{"compound": "NaTlGa2Te4", "space_group": "P4/mcc", "system": "temperature: 600, bands: hse06, doping: 21", "method": "Boltzmann transport at a constant relaxation time (r2SCAN's bands fitted to HSE06's, with spin-orbit coupling)", "p-type Seebeck coefficient S (CRTA, p = 10²¹ cm⁻³, T = 600 K) [μV/K]": 87, "conductivity effective mass m*_c at 600 K for a hole concentration of 10²¹ cm⁻³ [m₀]": 1.61, "N_v*K* (p = 10²¹ cm⁻³, T = 600 K)": 0.9, "maximum p-type power factor at 600 K (τ = 10 fs) [μW/(cm K²)]": 21.2, "maximum p-type power factor along the best axis at 600 K (τ = 10 fs) [μW/(cm K²)]": 40.2, "best-to-worst-axis S²σ ratio at 600 K, at the hole concentration that maximizes the best-axis S²σ": 5.1}
{"compound": "delafossite CuCoO2", "space_group": "R-3m, no. 166", "system": "temperature: 600, bands: hse06, doping: 21", "method": "Boltzmann transport at a constant relaxation time (r2SCAN's bands fitted to HSE06's, with spin-orbit coupling)", "p-type Seebeck coefficient S (CRTA, p = 10²¹ cm⁻³, T = 600 K) [μV/K]": 295, "conductivity effective mass m*_c at 600 K for a hole concentration of 10²¹ cm⁻³ [m₀]": 2.81, "N_v*K* (p = 10²¹ cm⁻³, T = 600 K)": 7.3, "maximum p-type power factor at 600 K (τ = 10 fs) [μW/(cm K²)]": 87.3, "maximum p-type power factor along the best axis at 600 K (τ = 10 fs) [μW/(cm K²)]": 128.0, "best-to-worst-axis S²σ ratio at 600 K, at the hole concentration that maximizes the best-axis S²σ": 20.1}
{"compound": "cubic RhPTe", "space_group": "P2_13, no. 198", "system": "temperature: 600, bands: hse06, doping: 21", "method": "Boltzmann transport at a constant relaxation time (r2SCAN's bands fitted to HSE06's, with spin-orbit coupling)", "p-type Seebeck coefficient S (CRTA, p = 10²¹ cm⁻³, T = 600 K) [μV/K]": 87, "conductivity effective mass m*_c at 600 K for a hole concentration of 10²¹ cm⁻³ [m₀]": 0.43, "N_v*K* (p = 10²¹ cm⁻³, T = 600 K)": 6.8, "maximum p-type power factor at 600 K (τ = 10 fs) [μW/(cm K²)]": 58.1, "maximum p-type power factor along the best axis at 600 K (τ = 10 fs) [μW/(cm K²)]": 58.1, "best-to-worst-axis S²σ ratio at 600 K, at the hole concentration that maximizes the best-axis S²σ": 1.0}
{"compound": "rhombohedral TiO2", "space_group": "R-3, no. 148", "system": "temperature: 600, bands: hse06, doping: 21", "method": "Boltzmann transport at a constant relaxation time (r2SCAN's bands fitted to HSE06's, with spin-orbit coupling)", "p-type Seebeck coefficient S (CRTA, p = 10²¹ cm⁻³, T = 600 K) [μV/K]": 227, "conductivity effective mass m*_c at 600 K for a hole concentration of 10²¹ cm⁻³ [m₀]": 4.31, "N_v*K* (p = 10²¹ cm⁻³, T = 600 K)": 1.7, "maximum p-type power factor at 600 K (τ = 10 fs) [μW/(cm K²)]": 33.8, "maximum p-type power factor along the best axis at 600 K (τ = 10 fs) [μW/(cm K²)]": 73.1, "best-to-worst-axis S²σ ratio at 600 K, at the hole concentration that maximizes the best-axis S²σ": 5.1}
{"compound": "orthorhombic Cs2NiTe2", "space_group": "Cmmm, no. 65", "system": "temperature: 600, bands: hse06, doping: 21", "method": "Boltzmann transport at a constant relaxation time (r2SCAN's bands fitted to HSE06's, with spin-orbit coupling)", "p-type Seebeck coefficient S (CRTA, p = 10²¹ cm⁻³, T = 600 K) [μV/K]": 60, "conductivity effective mass m*_c at 600 K for a hole concentration of 10²¹ cm⁻³ [m₀]": 1.08, "N_v*K* (p = 10²¹ cm⁻³, T = 600 K)": 0.9, "maximum p-type power factor at 600 K (τ = 10 fs) [μW/(cm K²)]": 15.3, "maximum p-type power factor along the best axis at 600 K (τ = 10 fs) [μW/(cm K²)]": 26.3, "best-to-worst-axis S²σ ratio at 600 K, at the hole concentration that maximizes the best-axis S²σ": 11.3}
{"compound": "tetragonal LiCuO", "space_group": "I4/mmm, no. 139", "system": "temperature: 600, bands: hse06, doping: 21", "method": "Boltzmann transport at a constant relaxation time (r2SCAN's bands fitted to HSE06's, with spin-orbit coupling)", "p-type Seebeck coefficient S (CRTA, p = 10²¹ cm⁻³, T = 600 K) [μV/K]": 113, "conductivity effective mass m*_c at 600 K for a hole concentration of 10²¹ cm⁻³ [m₀]": 3.03, "N_v*K* (p = 10²¹ cm⁻³, T = 600 K)": 0.6, "maximum p-type power factor at 600 K (τ = 10 fs) [μW/(cm K²)]": 13.2, "maximum p-type power factor along the best axis at 600 K (τ = 10 fs) [μW/(cm K²)]": 19.6, "best-to-worst-axis S²σ ratio at 600 K, at the hole concentration that maximizes the best-axis S²σ": 2.3}
{"compound": "dimorphite (As4S3)", "system": "temperature: 600, bands: hse06, doping: 21", "method": "Boltzmann transport at a constant relaxation time (r2SCAN's bands fitted to HSE06's, with spin-orbit coupling)", "p-type Seebeck coefficient S (CRTA, p = 10²¹ cm⁻³, T = 600 K) [μV/K]": 207, "conductivity effective mass m*_c at 600 K for a hole concentration of 10²¹ cm⁻³ [m₀]": 5.06, "N_v*K* (p = 10²¹ cm⁻³, T = 600 K)": 1.0, "maximum p-type power factor at 600 K (τ = 10 fs) [μW/(cm K²)]": 24.0, "maximum p-type power factor along the best axis at 600 K (τ = 10 fs) [μW/(cm K²)]": 43.8, "best-to-worst-axis S²σ ratio at 600 K, at the hole concentration that maximizes the best-axis S²σ": 11.8}
{"compound": "SbTeI", "space_group": "R-3", "system": "temperature: 600, bands: hse06, doping: 21", "method": "Boltzmann transport at a constant relaxation time (r2SCAN's bands fitted to HSE06's, with spin-orbit coupling)", "p-type Seebeck coefficient S (CRTA, p = 10²¹ cm⁻³, T = 600 K) [μV/K]": 74, "conductivity effective mass m*_c at 600 K for a hole concentration of 10²¹ cm⁻³ [m₀]": 1.77, "N_v*K* (p = 10²¹ cm⁻³, T = 600 K)": 0.6, "maximum p-type power factor at 600 K (τ = 10 fs) [μW/(cm K²)]": 15.8, "maximum p-type power factor along the best axis at 600 K (τ = 10 fs) [μW/(cm K²)]": 31.4, "best-to-worst-axis S²σ ratio at 600 K, at the hole concentration that maximizes the best-axis S²σ": 4.0}
{"compound": "β-PtO2", "space_group": "Pnnm, no. 58", "system": "temperature: 600, bands: hse06, doping: 21", "method": "Boltzmann transport at a constant relaxation time (r2SCAN's bands fitted to HSE06's, with spin-orbit coupling)", "p-type Seebeck coefficient S (CRTA, p = 10²¹ cm⁻³, T = 600 K) [μV/K]": 230, "conductivity effective mass m*_c at 600 K for a hole concentration of 10²¹ cm⁻³ [m₀]": 2.82, "N_v*K* (p = 10²¹ cm⁻³, T = 600 K)": 3.2, "maximum p-type power factor at 600 K (τ = 10 fs) [μW/(cm K²)]": 52.6, "maximum p-type power factor along the best axis at 600 K (τ = 10 fs) [μW/(cm K²)]": 72.9, "best-to-worst-axis S²σ ratio at 600 K, at the hole concentration that maximizes the best-axis S²σ": 1.7}
{"compound": "orthorhombic RaSr2PbTe4", "space_group": "Pmmm, no. 47", "system": "temperature: 600, bands: hse06, doping: 21", "method": "Boltzmann transport at a constant relaxation time (r2SCAN's bands fitted to HSE06's, with spin-orbit coupling)", "p-type Seebeck coefficient S (CRTA, p = 10²¹ cm⁻³, T = 600 K) [μV/K]": 140, "conductivity effective mass m*_c at 600 K for a hole concentration of 10²¹ cm⁻³ [m₀]": 1.10, "N_v*K* (p = 10²¹ cm⁻³, T = 600 K)": 4.0, "maximum p-type power factor at 600 K (τ = 10 fs) [μW/(cm K²)]": 52.9, "maximum p-type power factor along the best axis at 600 K (τ = 10 fs) [μW/(cm K²)]": 61.1, "best-to-worst-axis S²σ ratio at 600 K, at the hole concentration that maximizes the best-axis S²σ": 1.3}
{"compound": "orthorhombic Ba3SnTe4", "space_group": "Pmm2, no. 25", "system": "temperature: 600, bands: hse06, doping: 21", "method": "Boltzmann transport at a constant relaxation time (r2SCAN's bands fitted to HSE06's, with spin-orbit coupling)", "p-type Seebeck coefficient S (CRTA, p = 10²¹ cm⁻³, T = 600 K) [μV/K]": 112, "conductivity effective mass m*_c at 600 K for a hole concentration of 10²¹ cm⁻³ [m₀]": 1.86, "N_v*K* (p = 10²¹ cm⁻³, T = 600 K)": 1.2, "maximum p-type power factor at 600 K (τ = 10 fs) [μW/(cm K²)]": 23.7, "maximum p-type power factor along the best axis at 600 K (τ = 10 fs) [μW/(cm K²)]": 33.1, "best-to-worst-axis S²σ ratio at 600 K, at the hole concentration that maximizes the best-axis S²σ": 2.8}
{"compound": "rhombohedral ordered Sr0.5Ca0.5O", "space_group": "R-3m, no. 166", "system": "temperature: 600, bands: hse06, doping: 21", "method": "Boltzmann transport at a constant relaxation time (r2SCAN's bands fitted to HSE06's, with spin-orbit coupling)", "p-type Seebeck coefficient S (CRTA, p = 10²¹ cm⁻³, T = 600 K) [μV/K]": 208, "conductivity effective mass m*_c at 600 K for a hole concentration of 10²¹ cm⁻³ [m₀]": 1.69, "N_v*K* (p = 10²¹ cm⁻³, T = 600 K)": 5.3, "maximum p-type power factor at 600 K (τ = 10 fs) [μW/(cm K²)]": 71.8, "maximum p-type power factor along the best axis at 600 K (τ = 10 fs) [μW/(cm K²)]": 71.8, "best-to-worst-axis S²σ ratio at 600 K, at the hole concentration that maximizes the best-axis S²σ": 1.0}
{"compound": "orthorhombic Mg2NiO4", "space_group": "Imma, no. 74", "system": "temperature: 600, bands: hse06, doping: 21", "method": "Boltzmann transport at a constant relaxation time (r2SCAN's bands fitted to HSE06's, with spin-orbit coupling)", "p-type Seebeck coefficient S (CRTA, p = 10²¹ cm⁻³, T = 600 K) [μV/K]": 213, "conductivity effective mass m*_c at 600 K for a hole concentration of 10²¹ cm⁻³ [m₀]": 3.13, "N_v*K* (p = 10²¹ cm⁻³, T = 600 K)": 2.3, "maximum p-type power factor at 600 K (τ = 10 fs) [μW/(cm K²)]": 40.9, "maximum p-type power factor along the best axis at 600 K (τ = 10 fs) [μW/(cm K²)]": 98.6, "best-to-worst-axis S²σ ratio at 600 K, at the hole concentration that maximizes the best-axis S²σ": 7.2}
{"compound": "rhombohedral Ti3Nb3SbTe13", "space_group": "R3m, no. 160", "system": "temperature: 600, bands: hse06, doping: 21", "method": "Boltzmann transport at a constant relaxation time (r2SCAN's bands fitted to HSE06's, with spin-orbit coupling)", "p-type Seebeck coefficient S (CRTA, p = 10²¹ cm⁻³, T = 600 K) [μV/K]": 162, "conductivity effective mass m*_c at 600 K for a hole concentration of 10²¹ cm⁻³ [m₀]": 4.91, "N_v*K* (p = 10²¹ cm⁻³, T = 600 K)": 0.6, "maximum p-type power factor at 600 K (τ = 10 fs) [μW/(cm K²)]": 15.4, "maximum p-type power factor along the best axis at 600 K (τ = 10 fs) [μW/(cm K²)]": 16.1, "best-to-worst-axis S²σ ratio at 600 K, at the hole concentration that maximizes the best-axis S²σ": 1.1}
{"compound": "monoclinic Li3ScTi4Co2Ni3Ge5", "space_group": "C2, no. 5", "system": "temperature: 600, bands: hse06, doping: 21", "method": "Boltzmann transport at a constant relaxation time (r2SCAN's bands fitted to HSE06's, with spin-orbit coupling)", "p-type Seebeck coefficient S (CRTA, p = 10²¹ cm⁻³, T = 600 K) [μV/K]": 190, "conductivity effective mass m*_c at 600 K for a hole concentration of 10²¹ cm⁻³ [m₀]": 1.93, "N_v*K* (p = 10²¹ cm⁻³, T = 600 K)": 3.5, "maximum p-type power factor at 600 K (τ = 10 fs) [μW/(cm K²)]": 53.0, "maximum p-type power factor along the best axis at 600 K (τ = 10 fs) [μW/(cm K²)]": 58.0, "best-to-worst-axis S²σ ratio at 600 K, at the hole concentration that maximizes the best-axis S²σ": 1.2}
{"compound": "marcasite FeS2", "space_group": "Pnnm", "system": "temperature: 600, bands: hse06, doping: 21", "method": "Boltzmann transport at a constant relaxation time (r2SCAN's bands fitted to HSE06's, with spin-orbit coupling)", "p-type Seebeck coefficient S (CRTA, p = 10²¹ cm⁻³, T = 600 K) [μV/K]": 81, "conductivity effective mass m*_c at 600 K for a hole concentration of 10²¹ cm⁻³ [m₀]": 1.10, "N_v*K* (p = 10²¹ cm⁻³, T = 600 K)": 1.4, "maximum p-type power factor at 600 K (τ = 10 fs) [μW/(cm K²)]": 17.5, "maximum p-type power factor along the best axis at 600 K (τ = 10 fs) [μW/(cm K²)]": 22.0, "best-to-worst-axis S²σ ratio at 600 K, at the hole concentration that maximizes the best-axis S²σ": 1.5}